Within HISS, tetragonal VRuNi2 (No. 123) is found to have a computed bandgap of 0.00 eV.

trigonal TlGeSbI6 (No. 149) was studied in PET-OMat-S (machine-learned potential), where its volume equals 45.5 Å³/atom.

orthorhombic La3As2Se (No. 71) was studied in DFT (r2SCAN) (remark: without LO-TO splitting), where its highest Γ-point phonon frequency equals 167 1/cm.

Within rev-vdW-DF2, tetragonal Ga2PN (No. 123) is found to have a volume of 13.6 Å³/atom.

In2AlGaN3P (Cm) was studied in PET-MAD-S 1.6 (machine-learned potential), where its frequency of the lowest Γ-point optical mode (negative values denote imaginary frequencies) equals 77.53 1/cm.

Within DFT (PBEsol), orthorhombic ordered Mg0.75Zn0.25O (No. 44) (remark: doubtful: two programs disagree under PBEsol) is found to have a lattice thermal conductivity at 300 K, averaged over x, y and z of 23.82 W/(m·K) and a directionally averaged lattice thermal conductivity at 300 K without isotope scattering of 24.59 W/(m·K).

orthorhombic Al2SSe2 (No. 44) (on the lattice of Ga2SSe2) was studied in PBEsol+D3, where its computed bandgap equals 1.90 eV.

rhombohedral GeI2 (No. 166) was studied in rev-vdW-DF2, where its frequency of the lowest Γ-point optical mode (negative values denote imaginary frequencies) equals 71.00 1/cm, its lattice thermal conductivity at 300 K, averaged over x, y and z equals 1.495 W/(m·K), its phonon thermal conductivity perpendicular to the c-axis at 300 K equals 1.970 W/(m·K), its phonon thermal conductivity along the c-axis at 300 K equals 0.546 W/(m·K) and its directionally averaged lattice thermal conductivity at 300 K without isotope scattering equals 1.499 W/(m·K).

post-perovskite CaPtO3 was studied in DFT (PBEsol), where its computed bandgap equals 1.17 eV.

PtCo2NiGe2 (Pmm2) was studied in PBEsol+DMFT, where its computed bandgap equals 0.00 eV.

Within PET-MAD-S 1.6 (machine-learned potential), MgLaIrGe2 (I-4m2) is found to have an elastic stiffness coefficient c44 of 57.98 GPa, a ν_VRH of 0.309, a longitudinal sound speed in the polycrystalline material of 4.164 km/s, a polycrystalline shear wave velocity of 2.188 km/s and a Debye temperature from elastic constants of 270.1 K.

Within hybrid DFT (HSE06), tetragonal VPd7 (No. 139) (+1% uniaxial strain along [110]) (remark: without LO-TO splitting) is found to have a highest Γ-point phonon frequency of 238 1/cm.